Simulation summary

formula & case & theory & remark & result \\
\hline
SiH2I on the Ni-terminated (100) surface of δ-Ni2Si (axes b < a < c) bearing 2.9 PF3 species per nm² & slab area 1.05 × 10⁻¹⁴ cm² per cell & rev-vdW-DF2 & this method missed its lab check on clean surfaces; the layer rearranges into a higher form than its reference, and a lower one may exist & E_form (ref. SiH4(g), HI(g), H2(g)) -2.58 eV \\
Cu(CH3CH(CH3)NC(CH3)NC(CH3)CH3) adsorbed on Al/Cu-terminated θ-CuAl2(101) & - & r2SCAN+rVV10//rev-vdW-DF2 & the same calculation in rev-vdW-DF2 missed its lab check & formation energy w.r.t. Cu(s) + CH4(g) + NH3(g) + H2(g) 6.77 eV \\
Co(CO)3 on the Si-terminated (111) surface of CoSi2 precovered with 5.4 N/nm² & slab area 1.12 × 10⁻¹⁴ cm² per cell & r2SCAN+rVV10//rev-vdW-DF2 & the same calculation in rev-vdW-DF2 missed its lab check on clean surfaces; the surface itself rearranges; the layer has a lower arrangement that the search missed; may include a further rebuilding of the surface; the layer is metastable & formation energy w.r.t. Co(s) + CH4(g) + H2O(g) + H2(g) 4.67 eV \\
near-interface Ga vacancy in a pseudomorphic Al0.25Ga0.75N/GaN(0001) heterostructure & 1.0 Å into the Al0.25Ga0.75N from interface 2, the N face, (000-1), of GaN against Al0.25Ga0.75N, at a site bonded to 4 N, Fermi level at the VBM of GaN, against α-Ga & DFT-r2SCAN & one site in one model; the defect moves or rebonds away from this site; not checked against measurements & E_f (q = +4) 7.89 eV; E_f (q = +2) 7.82 eV \\